First-principles data

GGA-PBEsol gives a Cu₄Ag₅(1 0 0) slab in Fmm2 (7.8 Å film) an E_vac − EF of 4.48 eV.
HSE06 predicts that a Cu₃Au₄(1 0 0) slab in I4/mmm (7.3 Å film) has a calculated bandgap energy of 0.00 eV.